Formula & Symmetry & System & Method & Remark & Result \\
\hline
IrW$_{7}$ & #200 & - & PET-MAD-S 1.6 (machine-learned potential) & - & lowest optical phonon frequency at Γ (imaginary shown as negative) 102.3 cm^-1 \\
V$_{4}$W$_{2}$C$_{5}$Si & #156 & - & r²SCAN+SOC & - & near-Fermi-level density of states (DOS, window half-width ≈ 0.4 eV) 0.608 states/eV per atom \\
Pb$_{2}$Sr$_{2}$Ge$_{2}$Sb$_{3}$As & #8 & - & PBEsol & doubtful: the gap is so narrow that the bands may be crossed or inverted & computed band gap E$_{g}$ 0.06 eV \\
Al$_{3}$InCd$_{2}$O$_{8}$ & #166 & - & PET-OMat-S (machine-learned potential) & without LO-TO splitting & top zone-centre optical mode 682 cm^-1 \\
Na$_{2}$Rb$_{2}$SeTe & #99 & in the Cs$_{2}$Na$_{2}$SeTe lattice & PBEsol & - & computed band gap E$_{g}$ 1.66 eV \\
ordered CdS₀.₂₅Se₀.₂₅Te₀.₅ & No. 111 & [001]–[100] shear strain: +4.5% & GLLB-SC & - & computed band gap E$_{g}$ 1.12 eV \\
LiHSe & #9 & uniaxially strained by -0.8% along [001] & MS1 & doubtful: the cells may differ in a second way, such as a distortion that only some of them made, so their differences needn't come from the stated change & longitudinal stress in uniaxial tension (+) or compression (−) -0.156 GPa \\
Zr$_{3}$Lu & #25 & - & PBEsol & - & atomic volume 23.4 Å³/atom \\